First-principles data

Formula & Space group & System & Method & Remark & Result \\
\hline
GeIrSe & P21, No. 4 & O replacing Se (OSe), site 2a at 0.34 0.26 0.94 & r²SCAN with HSE06 band edges & - & (0/-) CTL above the VBM 1.18 eV; (0/-) CTL below the CBM 0.17 eV; (-/2-) CTL above the VBM 1.20 eV; (-/2-) CTL below the CBM 0.15 eV \\
zircon-type O4VY & - & vanadium-site vacancy (v_V) & r²SCAN with HSE06 band edges & further charges may be stable & (-/3-) CTL above the VBM 3.77 eV; (-/3-) CTL below the CBM 0.72 eV; (3-/5-) CTL above the VBM 4.04 eV; (3-/5-) CTL below the CBM 0.45 eV \\
O4ScTa & Pnc2, No. 30 & Sc-site vacancy (VSc) & HSE & further charges may be stable & (2+/0) CTL above the VBM 1.11 eV; (2+/0) CTL below the CBM 4.13 eV; (0/3-) CTL above the VBM 1.73 eV; (0/3-) CTL below the CBM 3.51 eV \\
H6HfK2 & P-62m, No. 189 & Nb replacing Hf (NbHf) & DD-RSH-CAM & - & (+/0) CTL above the VBM 4.52 eV; (+/0) CTL below the CBM 1.61 eV; (0/-) CTL above the VBM 4.84 eV; (0/-) CTL below the CBM 1.29 eV \\
α-F2HK & - & F self-interstitial (F_i) & HSE & - & (+/0) CTL above the VBM 1.02 eV; (+/0) CTL below the CBM 8.38 eV; (0/-) CTL above the VBM 3.33 eV; (0/-) CTL below the CBM 6.07 eV \\
2H-WS2 & P63/mmc & interstitial Ru & r²SCAN+rVV10 with HSE06 band edges & - & (2+/+) CTL above the VBM 0.19 eV; (2+/+) CTL below the CBM 1.38 eV; (+/0) CTL above the VBM 0.39 eV; (+/0) CTL below the CBM 1.19 eV; (0/-) CTL above the VBM 0.82 eV; (0/-) CTL below the CBM 0.76 eV \\
BaAl(BO3)F2 & P-62c & Al vacancy & r²SCAN with HSE06 band edges & - & (2+/+) CTL above the VBM 0.94 eV; (2+/+) CTL below the CBM 7.36 eV; (+/0) CTL above the VBM 1.03 eV; (+/0) CTL below the CBM 7.27 eV; (0/-) CTL above the VBM 2.15 eV; (0/-) CTL below the CBM 6.15 eV \\
c-In2O3 & - & In-site vacancy adjacent to Mg replacing In (VIn–MgIn) & HSE & - & (0/-) CTL above the VBM 1.60 eV; (0/-) CTL below the CBM 1.01 eV; (-/3-) CTL above the VBM 2.55 eV; (-/3-) CTL below the CBM 0.05 eV \\
Al2Ga3P3S3 & Pmm2, No. 25 & Cr replacing Ga (CrGa), site 2h at 0.5 0.17 0.49 & r²SCAN with HSE06 band edges & - & (+/0) CTL above the VBM 0.42 eV; (+/0) CTL below the CBM 2.25 eV; (0/-) CTL above the VBM 1.48 eV; (0/-) CTL below the CBM 1.19 eV; (-/2-) CTL above the VBM 2.30 eV; (-/2-) CTL below the CBM 0.37 eV \\
monoclinic HfO2 & P21/c & N on O's site next to Y on Hf's site & HSE & the host may rearrange around N_O–Y_Hf(+2) & (3+/2+) CTL above the VBM 1.52 eV; (3+/2+) CTL below the CBM 4.16 eV \\
Cu2Se3Si & Cc, No. 9 & Cu-on-Si antisite (CuSi) & HSE & - & (-/2-) CTL above the VBM 0.86 eV; (-/2-) CTL below the CBM 0.53 eV; (2-/3-) CTL above the VBM 1.32 eV; (2-/3-) CTL below the CBM 0.07 eV \\
F8Sc2Sr & C2/m, No. 12 & Sr-on-Sc antisite (SrSc) & HSE & further charges may be stable & (0/-) CTL above the VBM 1.10 eV; (0/-) CTL below the CBM 7.00 eV \\